crystal  system  functional  remark  result
CHCHCH* → C2H2* + CH* step on the Ni/Si-terminated NiSi(010) slab (bulk axes ordered b < a < c)  -  optB88-vdW//rev-vdW-DF2  the same calculation in rev-vdW-DF2 missed its lab check; the barrier may be too low, as DFT didn't follow the whole path  forward barrier Ea,fwd, referenced to the adsorbed reactant 0.94 eV
N2O* dissociation to N2* + O* on CH2CHCH2/Mo(110) with 2.7 CH2CHCH2 species/nm²  lateral cell area: 1.12 nm²  rev-vdW-DF2  this method missed its lab check on clean surfaces' barriers; an adsorbed state may be short-lived; it may split as it lands  forward barrier Ea,fwd, referenced to the adsorbed reactant 0.00 eV
CH3CH(CH3)OH* dissociation into CH3CH(CH2)OH* + H* on the Rh(111) surface at an acac coverage of 1.9 nm⁻²  1.57 nm² cell, acac: acetylacetonate  rev-vdW-DF2  this method missed its lab check on clean surfaces' barriers  forward barrier Ea,fwd, referenced to the adsorbed reactant 0.81 eV
the reaction CH3NC(CH3)NCH* → CH3NC(CH3)NC* + H* on Co(0001)  -  RPBE//rev-vdW-DF2  -  forward barrier Ea,fwd, referenced to the adsorbed reactant 1.42 eV
dissociation of adsorbed SiF2I2 into SiFI2* and F* on Si-terminated Mo5Si3(110)  -  RPBE//rev-vdW-DF2  the path may rise further; only an estimate, as no saddle converged; the reactant is unbound in this method, so this means little; the top lies below the separated reactants or products  forward barrier Ea,fwd, referenced to the adsorbed reactant -0.01 eV
the reaction CO2* → CO* + O* on Al/Co-terminated CoAl(110) precovered with 6.6 CO per nm²  0.91 nm² cell  r2SCAN+rVV10//rev-vdW-DF2  the same calculation in rev-vdW-DF2 missed its lab check on clean surfaces' barriers; the layer rearranges into a higher form than its reference, and a lower one may exist; the slab's lower magnetic state isn't used  forward barrier Ea,fwd, referenced to the adsorbed reactant 0.22 eV; ΔETS relative to the clean surface (gas-phase reference for both) 0.14 eV
reaction Ni(CH2CHCH2)(Cp)* → Ni(CH2CHCH)(Cp)* + H* on Al-terminated Ni2Al3(10-11)  -  optB88-vdW//rev-vdW-DF2  the same calculation in rev-vdW-DF2 missed its lab check; the barrier may be too low, as DFT didn't follow the whole path  forward barrier Ea,fwd, referenced to the adsorbed reactant 0.56 eV; apparent activation energy relative to the gas-phase reactant -0.70 eV
SiH3N(CH3)2* → SiH2N(CH3)2* + H* step on a CoSi(100) slab with Co/Si termination and 3.2 Me-amd per nm² already adsorbed  1.56 nm² cell, Me-amd: N,N'-dimethylacetamidinate  rev-vdW-DF2  this method missed its lab check on clean surfaces' barriers; it may split as it lands; the layer has a lower arrangement that the search missed  forward barrier Ea,fwd, referenced to the adsorbed reactant 0.18 eV
reaction Al(dmap)(CH3)* → Al(dmap)* + CH3* on Al/Ni-terminated NiAl(110) precovered with 3.2 Al(CH3) per nm²  0.94 nm² cell, dmap: 1-dimethylamino-2-propoxide  RPBE//rev-vdW-DF2  -  forward barrier Ea,fwd, referenced to the adsorbed reactant 0.82 eV; reverse reaction barrier with respect to separately adsorbed products 0.30 eV; ΔETS relative to the clean surface (gas-phase reference for both) 0.73 eV
reaction Ru(Me-amd)2(CO)2* → Ru(CH3NC(CH3)NCH2)(Me-amd)(CO)2* + H* on Ru(0001) precovered with 5.0 CH3 per nm²  1.59 nm² cell, Me-amd: N,N'-dimethylacetamidinate  rev-vdW-DF2  this method missed its lab check on clean surfaces' barriers  forward barrier Ea,fwd, referenced to the adsorbed reactant 0.60 eV
reaction Al(CH3)2Cl* → Al(CH3)Cl* + CH3* on Al-terminated γ-TiAl(110) precovered with 17.5 Al per nm²  lateral cell area: 1.37 nm²  RPBE//rev-vdW-DF2  an adsorbed state may be short-lived; the barrier may be too high, as the path starts above the reactants' lowest state  forward barrier Ea,fwd, referenced to the adsorbed reactant 0.69 eV
the reaction Al(CH3)3* → Al(CH3)2* + CH3* on Al/Rh-terminated RhAl(110) precovered with 11.9 F per nm²  1.01 nm² cell  r2SCAN+rVV10//rev-vdW-DF2  the same calculation in rev-vdW-DF2 missed its lab check on clean surfaces' barriers; the surface itself rearranges; the layer rearranges into a lower form than its reference; an adsorbed state may be short-lived; it may split as it lands; the layer has a lower arrangement that the search missed; the saddle has no imaginary mode on a rigid slab; counts from the reactant's rearranged layer; may include a further rebuilding of the surface  forward barrier Ea,fwd, referenced to the adsorbed reactant 0.13 eV
cyclo[CH(SiH)CHCHCHCH]* splitting into cyclo[CH(Si)CHCHCHCH]* and H* on Si-terminated HfSi(210) (lattice axes b < c < a)  -  r2SCAN+rVV10//rev-vdW-DF2  the same calculation in rev-vdW-DF2 missed its lab check  forward barrier Ea,fwd, referenced to the adsorbed reactant 0.69 eV
reaction Ru(acac)(CO)2* → Ru(CO)2* + acac* on Al/Ru-terminated RuAl(110)  acac: acetylacetonate  RPBE//rev-vdW-DF2  DFT didn't follow the whole path  forward barrier Ea,fwd, referenced to the adsorbed reactant 1.03 eV
reaction SiH3N(CH3)2* → N(CH3)2* + SiH3* on Si-terminated IrSi(011) (axes b < a < c) precovered with 5.1 F per nm²  lateral cell area: 1.57 nm²  optB88-vdW//rev-vdW-DF2  the same calculation in rev-vdW-DF2 missed its lab check on clean surfaces' barriers; it may split as it lands; the surface itself rearranges; only an estimate, as no saddle converged  forward barrier Ea,fwd, referenced to the adsorbed reactant 0.95 eV
surface reaction CH3CNHCH2_ads → CH3CNHCH_ads + H_ads on CoSi2(110), Co/Si termination  -  optB88-vdW//rev-vdW-DF2  the same calculation in rev-vdW-DF2 missed its lab check  forward barrier Ea,fwd, referenced to the adsorbed reactant 0.77 eV
cleavage of SiHCl3* into SiHCl2* + Cl* on a tetragonal WSi2(112) slab terminated by Si and pre-covered by 4.8 CH3 per nm²  lateral cell area: 1.24 nm²  optB88-vdW//rev-vdW-DF2  the same calculation in rev-vdW-DF2 missed its lab check on clean surfaces' barriers; the barrier may be too high, as the path starts above the reactants' lowest state; the layer rearranges into a higher form than its reference, and a lower one may exist  forward barrier Ea,fwd, referenced to the adsorbed reactant 1.59 eV; apparent activation energy relative to the gas-phase reactant 1.21 eV; ΔETS relative to the clean surface (gas-phase reference for both) 1.15 eV
reaction Ir(Me-amd)(CO)2* → Ir(Me-amd)(CO)* + CO* on Ir(111) precovered with 5.6 NH per nm²  1.61 nm² cell, Me-amd: N,N'-dimethylacetamidinate  rev-vdW-DF2  this method missed its lab check on clean surfaces' barriers; the layer has a lower arrangement that the search missed; the saddle has no imaginary mode on a rigid slab; the layer rearranges into a higher form than its reference, and a lower one may exist; the search may have missed a lower arrangement of the layer  forward barrier Ea,fwd, referenced to the adsorbed reactant 0.52 eV; apparent activation energy relative to the gas-phase reactant -1.91 eV; ΔETS relative to the clean surface (gas-phase reference for both) 1.41 eV
reaction SiH3CH3* → CH3* + SiH3* on Si-terminated tetragonal MoSi2(112) precovered with 3.6 (Cp) per nm²  lateral cell area: 1.65 nm²  RPBE//rev-vdW-DF2  the barrier may be too high, as the path starts above the reactants' lowest state; the layer rearranges into a higher form than its reference, and a lower one may exist; the search may have missed a lower arrangement of the layer; the reactant is unbound in this method, so this means little  forward barrier Ea,fwd, referenced to the adsorbed reactant 3.14 eV
surface reaction Mo(HBr)NBr2(ads) → MoNBr2(ads) + HBr(ads) on Mo/N-terminated β-Mo2N(001)  -  optB88-vdW//rev-vdW-DF2  the same calculation in rev-vdW-DF2 missed its lab check; a bond is so stretched that an adsorbate may be little more than its pieces; the saddle has no imaginary mode on a rigid slab  forward barrier Ea,fwd, referenced to the adsorbed reactant 0.00 eV
surface reaction SiH2I2_ad → SiH2I_ad + I_ad on Si-terminated Mo3Si(110) in the presence of 14.8 coadsorbed F per nm²  lateral cell area: 1.35 nm²  rev-vdW-DF2  this method missed its lab check on clean surfaces' barriers; the surface itself rearranges; the layer rearranges into a lower form than its reference; an adsorbed state may be short-lived; it may split as it lands; the layer has a lower arrangement that the search missed; counts from the reactant's rearranged layer; the top may be too high, as its layer is in a higher form than the reactant's; may include a further rebuilding of the surface; only an estimate, as no saddle converged  forward barrier Ea,fwd, referenced to the adsorbed reactant 2.25 eV
reaction Cu(acac)2* → Cu(CH3C(O)CHC(CH2)O)(acac)* + H* on Al-terminated θ-CuAl2(001) precovered with 16.4 H per nm²  1.83 nm² cell, acac: acetylacetonate  RPBE//rev-vdW-DF2  the surface itself rearranges; the layer rearranges into a higher form than its reference, and a lower one may exist; the barrier may be too high, as the path starts above the reactants' lowest state; may include a further rebuilding of the surface  forward barrier Ea,fwd, referenced to the adsorbed reactant 1.99 eV
the reaction CH2CNH* → CHCNH* + H* on Pt(111)  -  r2SCAN+rVV10//rev-vdW-DF2  the same calculation in rev-vdW-DF2 missed its lab check  forward barrier Ea,fwd, referenced to the adsorbed reactant 0.86 eV; apparent activation energy relative to the gas-phase reactant -1.58 eV
reaction SiH3CH3* → CH3* + SiH3* on Si-terminated MnP-type RhSi(011) (axes b < a < c) precovered with 4.4 PF3 per nm²  lateral cell area: 1.58 nm²  RPBE//rev-vdW-DF2  only an estimate, as no saddle converged; the reactant is unbound in this method, so this means little  forward barrier Ea,fwd, referenced to the adsorbed reactant 3.06 eV